1. Cs2ThBr4F2 (#12): r2SCAN+rVV10 per-atom electron population of the occupied Br(4p) states 5.5, normalized first moment of the occupied Br 4p projected density of states about the VBM -0.97 eV, per-atom electron population of the occupied F(2p) states 5.4, normalized first moment of the occupied F 2p projected density of states about the VBM -3.47 eV
2. Ba3(BO3)2 (C2/m): r2SCAN shear modulus μ 27.4 GPa, E-modulus 71.6 GPa, Poisson's coefficient ν 0.31, volumetric mass density 5.09 g/cm³, incompressibility K 52.8 GPa, universal elastic anisotropy index 2.3
3. KCoTaS3 (#11): r2SCAN per-atom electron population of the occupied K(3p) states 6.0, EF-referenced center of mass of the occupied K 3p partial DOS -15.07 eV, per-atom electron population of the occupied Co(3d) states 7.8, EF-referenced center of mass of the occupied Co 3d partial DOS -2.51 eV, per-atom electron population of the occupied Ta(5d) states 3.8, per-atom electron population of the occupied S(3p) states 4.7
4. RbDy2Cl7 (#62): r2SCAN+rVV10 shifted to the HSE06 gap (remark: 4f levels left out) photon energy hν at the 1 per micron onset of direct absorption 6.03 eV, computed offset of the absorption onset above the band gap 0.22 eV, photon energy hν at the 10 per micron onset of direct absorption 6.53 eV, α_dir(589 nm) 0.00 per μm, ideal solar conversion efficiency of a 0.5 micron thick PV cell without phonon-assisted absorption 0.0 %
5. La2Ag4InAl3 (P-4m2): r2SCAN imaginary part of the interband dielectric function at 0.5 eV 61, imaginary part of the interband dielectric function at 0.75 eV 35, imaginary part of the interband dielectric function at 1 eV 24, imaginary part of the interband dielectric function at 1.25 eV 20, imaginary part of the interband dielectric function at 1.5 eV 14, imaginary part of the interband dielectric function at 2 eV 14
6. La5Rh4 (#62): r2SCAN DOS at the Fermi level 0.58 per eV per atom
7. Li2GdIO6 (#148): r2SCAN average atomic basin volume of lithium from Bader analysis 3.0 Å³, average atomic basin volume of gadolinium from Bader analysis 15.1 Å³, average atomic basin volume of iodine from Bader analysis 8.2 Å³, average atomic basin volume of oxygen from Bader analysis 14.8 Å³
8. BaLaAgTe3 (#63): r2SCAN+rVV10 B/G ratio 2.50, P-wave velocity VP 3.01 km/s, shear wave velocity 1.54 km/s, average sound speed v_avg 1.73 km/s, Debye temp. 158 K, κ_min 0.32 W/m-K
9. CaNi2Fe(PO4)3 (#74): r2SCAN+U magnetization M 0.00 μB/atom
10. YMgSn (#62): r2SCAN computed VBM–CBM gap 0.00 eV
11. C10H16Cu2I2NP (#2): r2SCAN+rVV10 average atomic basin volume of nitrogen from Bader analysis 12.0 Å³, average atomic basin volume of hydrogen from Bader analysis 6.6 Å³, average atomic basin volume of copper from Bader analysis 14.9 Å³, average atomic basin volume of carbon from Bader analysis 10.3 Å³, average atomic basin volume of phosphorus from Bader analysis 11.4 Å³, average atomic basin volume of iodine from Bader analysis 47.4 Å³
12. RbCr3S5 (#12): r2SCAN maximum spin moment within an atomic sphere 2.77 μ_B
13. CoV3S8 (#186): r2SCAN maximum ρλ over the transport axes 107 ×10⁻¹⁶ Ω m², spin polarization of the current 86 %
14. La2Pd4Sn3Sb (#115): r2SCAN free-carrier plasma energy without interband screening 4.26 eV, minimum unscreened plasma energy over polarizations 3.05 eV, lowest plasmon excitation energy 11.99 eV, LSPR quality factor −ε′/ε″ (λ = 633 nm) 0.30, solar absorptance αs (opaque) 43 %, visible light transmittance of a 10 nm film 38 %
15. Y3NpS4 (#166): r2SCAN formation enthalpy -2.22 eV per atom
16. Rb4CuAuAs2 (#12): r2SCAN+rVV10 mean Bader charge on rubidium atoms 0.73 e, mean Bader charge on copper atoms -0.08 e, mean Bader charge on gold atoms -0.61 e, mean Bader charge on arsenic atoms -1.11 e
17. CaBi6V4O20 (#2): HSE06 computed direct band gap 4.09 eV, computed band gap with SOC 3.77 eV, computed minimum direct band gap with spin-orbit coupling 3.83 eV
18. TlCuHfTe2Se (#63): r2SCAN+rVV10 mean Bader charge on thallium atoms 0.56 e, mean Bader charge on copper atoms 0.24 e, mean Bader charge on hafnium atoms 1.90 e, mean Bader charge on tellurium atoms -0.84 e, mean Bader charge on selenium atoms -1.01 e
19. CsPtO2 (Cmcm): HSE06 computed VBM–CBM gap 1.64 eV
20. Sc3Ir2 (#164): r2SCAN imaginary part of the interband dielectric function at 0.5 eV 45, imaginary part of the interband dielectric function at 0.75 eV 32, imaginary part of the interband dielectric function at 1 eV 20, imaginary part of the interband dielectric function at 1.25 eV 12, imaginary part of the interband dielectric function at 1.5 eV 8.7, imaginary part of the interband dielectric function at 2 eV 21
21. C10H21NO3 (#4): r2SCAN+rVV10 volume 7.4 Å³ per atom
22. ordered NiGe0.125Si0.875 (#2): r2SCAN volume 12.1 Å³ per atom
23. Sn2MoO6 (#136): r2SCAN+U per-atom electron population of the occupied Sn(5s) states 0.6, normalized first moment of the occupied Sn 5s projected density of states about the VBM -7.80 eV, per-atom electron population of the occupied Sn(5p) states 0.9, normalized first moment of the occupied Sn 5p projected density of states about the VBM -5.35 eV, per-atom electron population of the occupied Mo(4d) states 3.7, normalized first moment of the occupied Mo 4d projected density of states about the VBM -3.81 eV
24. Sc8C3NS4 (#166): r2SCAN shear modulus μ 102 GPa, E-modulus 244 GPa, Poisson's coefficient ν 0.20, volumetric mass density 3.73 g/cm³, incompressibility K 137 GPa, universal elastic anisotropy index 0.03